SiC in P63mc, Sn on Si's site at the threading edge (a-type) dislocation, 4H polytype, Burgers vector 1/3⟨11-20⟩, line along [0001], glide plane (1-100), lowest core structure found, one defect per 10.1 Å of line by DFT (r2SCAN) (remark: this method missed its lab check in Si; may not be converged with the cell's size; a better reconstructed core would probably bind less) -> dislocation binding energy of the defect with charge 0, positive if attractive 2.47 eV
GaAs in F-43m, Si on As's site at the As core of the perfect 60° dislocation, Burgers vector 1/2⟨110⟩, line along ⟨110⟩, glide plane (111), core structure: glide set, with a 5/7 ring and a single period, one defect per 16.0 Å of line by HSE06 on r2SCAN geometries (remark: the same calculation in r2SCAN missed its lab check in Si; includes the potential of a charged line, which depends on the cell) -> binding energy to the dislocation (positive = attractive) for a mid-gap Fermi level, charge state +1 at the core and -1 in the bulk 0.82 eV, dislocation binding energy of the defect with charge -1, positive if attractive 0.28 eV